First-principles data

Crystal  Space group  System  Method  Remark  Result
body-centered cubic magnesium  -  -  GGA-PBEsol  not checked against measurements; the lattice has imaginary phonons at 295 K in one or more functionals  G/A (ballistic) across (001) 0.874 ×10¹⁵ S/m²; G/A (ballistic) across (110) 0.891 ×10¹⁵ S/m²; G/A (ballistic) across (111) 0.901 ×10¹⁵ S/m²; average Sharvin conductance per unit area over all plane orientations 0.894 ×10¹⁵ S/m²
perovskite SrTiO3 with 1 La for Sr and 1 Al for Ti in 4 formula units  -  lowest arrangement found, (001) film clamped to the lattice of SrRuO3, space group P1  GGA-PBEsol  not checked against measurements; for one orientation of the dopants  strain energy relative to the unstrained cell 18.1 meV per formula unit; average in-plane stress σ_avg (> 0 for tension) 3.6 GPa; externally imposed biaxial lattice strain (tension taken as positive) 1.04 %
the reaction IrCl(CO)3* + Si* → Ir(CO)3* + SiCl* on Si-terminated IrSi(011) (axes b < a < c)  -  -  optB88-vdW//rev-vdW-DF2  this method puts whole depositions too far uphill  ΔE_rxn (species adsorbed separately) -0.51 eV
tetragonal (P42/nmc) HfO2 with Y on 12.5% of the cation sites and compensating vacancies on 3.12% of the O sites, with the dopants filling adjacent cation planes in turn, normal to the polar phase's a axis  -  stress-free, Hf28Y4O62 cell  DFT-LDA  the tetragonal cell is distorted, and is tetragonal only on average  shortest edge length of the pseudo-cubic unit cell 5.036 Å; intermediate pseudocubic lattice parameter 5.065 Å; max(apc, bpc, cpc) 5.094 Å
gaseous Mo(CO)(NO)⁻  -  singlet, anion of: carbonyl(nitrosyl)molybdenum  r2SCAN-D4//ωB97X-D3(BJ)  the triplet is spin-contaminated, so the true gap may differ much  singlet-to-triplet electronic energy change 0.31 eV
reduced-density amorphous InGaZnO₄ (ρ = 5.24 g cm⁻³)  -  O atom (neighbours Ga at 1.84 Å (which has 4 O), Ga at 1.96 Å (5 O), In at 2.11 Å (5 O); 2.43 Å from the defect) at an O vacancy (charge +2; the missing O was bonded to 1 In, 1 Ga and 1 Zn; nearest metals In at 2.5 Å, Zn at 2.7 Å, Ga at 2.8 Å, Zn at 3.0 Å and In at 3.1 Å)  LAK with a full core hole on r2SCAN geometries  such values missed their lab check; a learned potential made the glass  O K-edge XANES onset shift (same atom, with defect minus without) -0.29 eV; O K-edge XAS centroid shift vs. the same atom in the defect-free structure -0.09 eV
MeOH adsorbed on GaN(0001), with NH2 on three in four of the top Ga atoms and NH3 on the rest  -  coverage 0.95 per nm², intact  r2SCAN+rVV10  the slab has an unscreened polarization field  energy cost of deforming the surface to its adsorbed geometry 0.08 eV; deformation energy of the adsorbate 0.01 eV; interaction energy between the distorted adsorbate and distorted surface -0.53 eV; nonlocal dispersion contribution to the adsorption energy -0.14 eV; adsorption-induced change in zero-point energy 0.04 eV; largest harmonic wavenumber of the adsorbed species 3302 cm^-1
clean Si(001)-2×1  -  reaction SiH2Cl2(g) → SiH2Cl* + Cl* (dissociative adsorption; the two halves go to the two atoms of one dimer) at whichever two nearby dimer atoms give the lowest path (bare Si and bare Si), 2.36 nm² cell  transition-state theory on RPBE//r2SCAN+rVV10  r2SCAN+rVV10 missed its lab check on barriers  log10 of the reaction rate per free site in s⁻¹ from the gas at 1 Torr and 400 °C -1.0; log10 of the reaction rate per free site in s⁻¹ from the gas at 1 Torr and 600 °C -0.4; log10 of the reaction rate per free site in s⁻¹ from the gas at 1 Torr and 800 °C -0.1; log10 of the reaction rate per free site in s⁻¹ from the gas at 1 Torr and 1000 °C 0.2
RhGe₄  #152  after r2SCAN structural relaxation  r2SCAN + Boltzmann transport with a constant relaxation time  this method missed its lab check on Hall coefficients for a constant mean free path; so anisotropic that a polycrystal's value can lie far from the mean  ordinary RH at 295 K (H ∥ a, low-field limit, negative if electron-like) 11.3 ×10⁻¹⁰ m³/C; 295 K low-field ordinary Hall coefficient (B along c, electrons negative, holes positive) 24.0 ×10⁻¹⁰ m³/C; ordinary RH at 295 K (low-field limit, directional average, negative if electron-like) 15.5 ×10⁻¹⁰ m³/C
fivefold site on the (100) surface of ScF₃  -  reaction Sc* + 3 F* + 3 SiCl4(g) → Sc vacancy + ScCl3(g) + 3 SiFCl3(g) at a top Sc atom (originally bonded to 5 F), simulation cell with a 1.62 nm² cross-section parallel to the surface  RPBE//r2SCAN+rVV10  r2SCAN+rVV10 missed its lab check on which materials etch; the vacancy's form may be peculiar to r2SCAN+rVV10  ΔE_rxn per atom removed (overall reaction) 3.76 eV
a-InGaO (In:Ga = 1:2)  -  O vacancy holding one H (charge 0; as H on metal; the missing O was bonded to 2 In and 1 Ga; nearest metals Ga at 1.8 Å, In at 2.2 Å, In at 2.3 Å, Ga at 3.0 Å and Ga at 3.4 Å)  HSE06 hybrid DFT  not checked against measurements; a learned potential made the glass  excess energy over the mean of the next higher and next lower charge states (positive means never the ground state) 0.18 eV
NiSi (nickel monosilicide)  #62  P bound to the Si vacancy  RPBE on rescaled r2SCAN geometries  not checked against measurements  log10 of the vacancy-to-host-atom ratio at which half of the phosphorus is trapped at 100 °C -52.2; log10 of the vacancy-to-host-atom ratio at which half of the phosphorus is trapped at 400 °C -29.1; log10 of the vacancy-to-host-atom ratio at which half of the phosphorus is trapped at 800 °C -18.4
single gas-phase pair of neutral Na and Cs atoms  -  putative electronic ground state  scalar-relativistic r2SCAN  -  ΔE from the lowest to the next-lowest electronic configuration found at R = 0.45 Å 0.14 eV; ΔE from the lowest to the next-lowest electronic configuration found at R = 0.5 Å 0.74 eV; ΔE from the lowest to the next-lowest electronic configuration found at R = 0.6 Å 0.52 eV; ΔE from the lowest to the next-lowest electronic configuration found at R = 0.7 Å 0.57 eV; ΔE from the lowest to the next-lowest electronic configuration found at R = 0.8 Å 0.22 eV; ΔE from the lowest to the next-lowest electronic configuration found at R = 0.9 Å 0.16 eV
otherwise hydrogen-terminated Ge(001) 2x1 surface  -  reaction Cl* + H* → HCl(g) (recombinative desorption) with one atom from each of two neighbouring top atoms that aren't dimerised (GeH-Cl and SnH-H), cell cross-section 2.56 nm² parallel to the surface  HSE06-D3(BJ)//r2SCAN+rVV10  r2SCAN+rVV10 missed its lab check on barriers; a lower path may exist  Ea 1.69 eV; barrier for the back reaction of the adsorbed products 1.58 eV
clean Cu(100)  -  ordered monolayer of the phosphonic acid C18H39O3P (R-PO(OH)2 → RPO3H* + ½ H2, R = octadecyl), packing density 4.51 molecules/nm², 2 per supercell  optB88-vdW on rev-vdW-DF2 geometries  not checked against measurements; noisy by about 0.05 eV  surface work function prior to functionalisation 4.83 eV
vacant O site near the interface of the HfO₂/SiO₂ stack on the (110) face of Si  -  1.6 Å into the amorphous SiO2 from interface 2, the first interface of SiO2 with HfO2, at a site bonded to 2 Si, Fermi level at the VBM of Si, against O2 molecules  HISS  one site in one model; not converged with the cell's size; not checked against measurements  defect formation energy E_f for q = +2 6.84 eV; defect formation energy E_f for q = +1 7.45 eV
single gas-phase pair of neutral Xe and Hf atoms  -  lowest-energy electronic solution found, vs. two non-interacting atoms  scalar-relativistic CCSD(T)  not checked against measurements  two-body interaction energy at 0.4 Å separation 8388.8 eV; two-body interaction energy at 0.8 Å separation 767.8 eV; two-body interaction energy at 0.9 Å separation 479.5 eV; two-body interaction energy at 1 Å separation 311.8 eV; two-body interaction energy at 1.1 Å separation 207.7 eV
rutile-based superlattice of TiO₂ and SnO₂ layered parallel to the (100) plane  -  cation planes per layer: 5/1, stress: 0, space group: P2, axes: ideal rutile  GGA-PBEsol  the same calculation in r2SCAN+rVV10 missed its lab check; the rutile cell can't hold a distortion that may lower it; functionals disagree on whether it's polar; the cell is polar, so this may be a frozen ferroelectric's response; undoped rutile TiO2 comes out much too soft  soft-mode frequency along the a axis 181 cm^-1; wavenumber of the soft transverse optical phonon polarised along b 153 cm^-1; soft-mode wavenumber along c 88 cm^-1; soft-mode share of the a-axis lattice permittivity 0.20; soft-mode dielectric strength normalised to the sum over all polar phonons (E ∥ b) 0.37; soft-mode fraction of the ionic dielectric constant along c 0.58
amorphous SiO₂ after drying, with 1.4 free OH/nm² and exposed, strained Si centers  -  Cl atom (in AlCl2; bonded to Al) of reacted AlCl3 (split into AlCl2 (on O) and Cl (on Si)), coverage 0.69 × 10¹⁴ cm⁻²  r2SCAN+rVV10  one small patch, and a learned potential made the glass; the surface is metastable, as it has a lower form; other products may be lower  Cl–Al bond length 2.11 Å; z − z(top heavy atom of the adsorbate-free surface) 1.1 Å
borosilicate glass (Si₃₀B₈O₇₂ model, Si:B = 15:4)  -  reaction B-O + H2O → B-OH + H-O of one molecule with one B-O bond, attack on B with 3 O ligands, at one bond of length 1.37 Å selected for a low TS, leaving O attached to 1 B and 1 Si at 124° relative to the bond  transition-state theory on r2SCAN+rVV10  not checked against measurements; the glass is a bond-switching model; may be several orders of magnitude too high; no tunnelling or back reaction  log₁₀ of the elementary-step rate constant in s⁻¹ once the molecule has reached the bond, at 25 °C 0.8; lg r at 25 °C (reaction frequency r per bond in s⁻¹, gas uptake equilibrated at 1 bar) 0.6
free-standing (001) slab of polar orthorhombic (Pca21) HfO₂ with 6 cation layers  -  polar axis ∥ c, 1×2 cell (52 Å²), OH⁻ adsorption on the (+) face and H⁺ adsorption on the (−) face, 3 each per cell  r2SCAN on r2SCAN+rVV10 geometries  not checked against measurements; includes the effect of the field from its faces' net charge  slab energy in excess of the bulk crystal and free H₂O at 0 K, divided by the total area of both surfaces 0.862 J/m2; E − E_ref (ref.: bulk monoclinic P21/c with isolated H₂O at 0 K) 296.7 meV per cation
(100) surface of rock salt (Fm-3m) AlN  -  bare, lowest termination found  r2SCAN+rVV10  not checked against measurements  surface energy 1.81 J/m²
H-free a-SiO_xC_y with 9 at.% C (cell composition Si₄₂C₁₀O₆₄)  -  one H2 molecule, diffusion bottleneck of a single cell, in an Si9O9 ring, centered 2.41 Å from the closest atom of the guest-free glass, closest contact d(H–O) = 2.11 Å  r2SCAN+rVV10  not checked against measurements; the glass is a bond-switching model  permeation activation energy EP (maximum along the most favorable pathway through the glass, measured from the free gas) 0.11 eV; bottleneck energy of the easiest diffusion path through the glass, relative to the most stable site 0.24 eV; zero-point vibrational energy correction to the permeation barrier height 0.08 eV
the gas-phase protolysis Sc(N(CH3)2)3 + HCl → Sc(N(CH3)2)2Cl + HN(CH3)2  -  -  ωB97X-D3(BJ)  -  change in entropy from reactants to products at 298 K and 1 bar 29.2 J/(mol K); ZPE contribution to the enthalpy of reaction 16.4 kJ/mol